LDA predicts that Cd substituting for Al (next to 6 Al, 6 Cu and 2 Ni) in Ir2NiCu2Al5 (Amm2) (1 in 20) (remark: doubtful: it includes the strain energy of another functional's geometry) has a substitution energy of 0.67 eV. PET-MAD-S 1.6 (machine-learned potential) predicts that an In atom occupying a Hg lattice site (site 1 of 3) in Cd$_{2}$Hg$_{5}$Te$_{7}$ (I$\bar{4}$m2) (site fraction 1/10) has a substitution energy of -0.60 eV. BLYP predicts that Pt substituting for Ni in PdCo2NiGe2 (P3m1) (1 in 6) (remark: doubtful: it includes the strain energy of another functional's geometry) has a substitution energy of 0.02 eV. MACE-MPA-0 (machine-learned potential) gives a S atom occupying a P lattice site (3-fold site) in CsCdInP$_{2}$ (C2/m) (site fraction 1/12) a substitution energy of -0.99 eV. PBEsol gives a C atom occupying a B lattice site in W$_{2}$NiB$_{2}$ (Immm) (site fraction 1/14) a substitution energy of 2.09 eV. rev-vdW-DF2 predicts that a Si atom occupying a Sb lattice site (next to 4 In) in In$_{3}$Ga$_{3}$As$_{4}$Sb$_{2}$ (Pmm2) (site fraction 1/4) (remark: doubtful: it includes the strain energy of another functional's geometry) has a substitution energy of 0.75 eV. r2SCAN+rVV10 predicts that Ga substituting for Sn in Mg3RuPd2Sn3 (P-62m) (1 in 9) (remark: doubtful: it includes the strain energy of another functional's geometry) has a substitution energy of -0.04 eV. r2SCAN+SOC predicts that a Ta atom occupying a Hf lattice site (next to 5 Hf, 4 Rh and 4 Zr) in Hf$_{3}$ZrRh$_{2}$ (P4mm) (site fraction 1/12) (remark: doubtful: it includes the strain energy of another functional's geometry) has a substitution energy of 0.45 eV. r2SCAN+rVV10 predicts that a S atom occupying a Se lattice site in a sheet of CrSeBr (site fraction 1/12) (remark: doubtful: it includes the strain energy of another functional's geometry) has a substitution energy of -0.45 eV. PBEsol predicts that a N atom occupying a P lattice site in B$_{4}$PAs$_{2}$Sb (Pmm2) (site fraction 1/8) has a substitution energy of 2.12 eV. PBEsol predicts that a Si atom occupying a Ga lattice site in LaPt$_{4}$CuGa$_{2}$ (R$\bar{3}$m) (site fraction 1/8) has a substitution energy of -0.30 eV. SevenNet-0 (machine-learned potential) gives an Ag atom occupying a Ta lattice site in B-Ta$_{2}$O$_{5}$ (C2/c) (site fraction 1/8) a substitution energy of 12.97 eV. PBEsol predicts that an As atom occupying an Al lattice site in orthorhombic YAlO$_{3}$ (site fraction 1/8) has a substitution energy of 6.93 eV. PET-MAD-S 1.6 (machine-learned potential) gives a Ga atom occupying a Ge lattice site in IrGe$_{2}$ (Fm$\bar{3}$m) (site fraction 1/16) a substitution energy of -0.33 eV. PET-OMat-S (machine-learned potential) gives a Ga atom occupying a Sn lattice site in ZrPt$_{6}$Sn (P4/mmm) (site fraction 1/4) a substitution energy of -0.34 eV. HSE06+D3(BJ) gives a Ta atom occupying a Nb lattice site (site 1 of 3) in Nb$_{2}$SSe$_{3}$ (P$\bar{6}$m2) (site fraction 1/12) a substitution energy of -0.06 eV. r2SCAN+rVV10 predicts that a Ge atom occupying a Cu lattice site in chalcopyrite CuGaTe$_{2}$ (site fraction 1/16) (remark: doubtful: it includes the strain energy of another functional's geometry) has a substitution energy of 2.43 eV. r2SCAN+SOC gives Zn substituting for Cu in SrCu2O2 (I41/amd) (1 in 12) (remark: doubtful: it includes the strain energy of another functional's geometry) a substitution energy of 0.74 eV. HSE06 gives a S atom occupying an O lattice site (site 3 of 4) in BaGa$_{4}$O$_{7}$ (C2/c) (site fraction 1/14) (remark: doubtful: it includes the strain energy of another functional's geometry) a substitution energy of 2.16 eV. PBEsol predicts that a Fe atom occupying a Nb lattice site in monoclinic LaNbO$_{4}$ (site fraction 1/4) (remark: doubtful: the cells may differ in a second way, such as a distortion that only some of them made, so their differences needn't come from the stated change) has a substitution energy of 6.83 eV. PBEsol gives a Si atom occupying a Ge lattice site (next to 2 Co and 4 Fe) in Fe$_{5}$CoGe$_{6}$ (P2/m) (site fraction 1/12) a substitution energy of -0.46 eV. PBEsol predicts that a Cd atom occupying a Pd lattice site in MnP-type PdSi (site fraction 1/16) has a substitution energy of 2.77 eV. HSE06 predicts that an In atom occupying a Mg lattice site (13-fold site) in Mg$_{6}$RhAg (C2/m) (site fraction 1/24) has a substitution energy of -0.16 eV. PET-OMat-S (machine-learned potential) gives Pb substituting for In in Ca5In (P4/mmm) (1 in 4) a substitution energy of -0.08 eV.